First-principles data

zircon (ZrSiO₄), ε = +1.5% along [001], all other strain components zero / WC (remark: doubtful: the differences between the cells may be largely numerical noise or rounding) / mh* (harmonic average over directions) 2.148 mₑ
TaNbO5 in Pmc21, -2.25% biaxial strain in the (001) plane / PBE / mh* (harmonic average over directions) 4.197 mₑ
Mg3Cd3Zn2S8 in C2/m / GLLB-SC / mh* (harmonic average over directions) 0.592 mₑ
SiC in R-3m, no. 166 / PBE (remark: doubtful) / mh* (harmonic average over directions) 0.509 mₑ [experiment: SiC (α, P63mc): hole mass = 1 m_e (weighted average)]